DFT results

Crystal	Symmetry	Case	Functional	Result
Mo2Nb2S3Se5	Cm, No. 8	P_Se defect (site 1 of 5), site fraction 1/15	r2SCAN+D3(BJ)	density of states within about 0.4 eV of the Fermi level 0.405 states/eV per atom
La3Ni8Sn	Cm	neutral Ni vacancy (site 1 of 4), 36-atom cell	DFT-PBEsol	density of states within about 0.4 eV of the Fermi level 0.707 states/eV per atom
Cu4NiCo3	P3m1, No. 156	Mn_Co defect (site 1 of 3), 8.33% Mn substitution	DFT-PBEsol	density of states within about 0.4 eV of the Fermi level 0.930 states/eV per atom; spin polarisation near the Fermi level -51.37 %; net spin moment of the cell 21.52 μB; largest spin moment on one atom 2.853 μB
InPd4Sr2As3	C222, No. 21	Co_Pd defect (site 1 of 3), site fraction 1/12	DFT-PBEsol	density of states within about 0.4 eV of the Fermi level 0.556 states/eV per atom; spin polarisation near the Fermi level -5.17 %; net spin moment of the cell 1.075 μB; largest spin moment on one atom 0.944 μB
LaYSi2	Amm2	-	DFT (LDA)	density of states within about 0.4 eV of the Fermi level 0.641 states/eV per atom; energy of mixing from LaSi and YSi in the Cmcm structure 45.30 meV/atom
Fe3Al	Fm-3m	Pb substituting for Al, 12.5% Pb	DFT-PBEsol	density of states within about 0.4 eV of the Fermi level 0.978 states/eV per atom; spin polarisation near the Fermi level -24.44 %; net spin moment of the cell 46.16 μB; largest spin moment on one atom 2.449 μB
NiAs-type aluminum phosphide	P6_3/mmc, No. 194	-	DFT-PBEsol	density of states within about 0.4 eV of the Fermi level 0.192 states/eV per atom
D0c AlPt3	-	-	HSE12s	density of states within about 0.4 eV of the Fermi level 0.400 states/eV per atom
parkerite-type Bi2Rh3Se2	-	-	DFT-r2SCAN	density of states within about 0.4 eV of the Fermi level 0.469 states/eV per atom
pyrite-type palladium diselenide	-	-	optB88-vdW	density of states within about 0.4 eV of the Fermi level 0.579 states/eV per atom
VTi6ZrN4	Amm2, No. 38	v_N× defect (next to 5 Ti and 1 V), 24 atoms per supercell	AM05	density of states within about 0.4 eV of the Fermi level 0.665 states/eV per atom
W3TaS7Te	P3m1, No. 156	I_S defect (site 4 of 7), site fraction 1/28	MS0	density of states within about 0.4 eV of the Fermi level 0.279 states/eV per atom
Y6SbP2Se3	P-1	As substituting for P, 1 in 6	vdW-DF-C09	density of states within about 0.4 eV of the Fermi level 0.330 states/eV per atom
In3AsSb2	Cm, No. 8	Sb_i× defect, 24 atoms per supercell	DFT-PBEsol	density of states within about 0.4 eV of the Fermi level 0.392 states/eV per atom
PdNiGe2	Pmn2_1, No. 31	-	DFT-HSE06	density of states within about 0.4 eV of the Fermi level 0.232 states/eV per atom
Rh5ZrSc4	P4/mmm, No. 123	Nb_Zr defect, site fraction 1/4	DFT-r2SCAN	density of states within about 0.4 eV of the Fermi level 0.578 states/eV per atom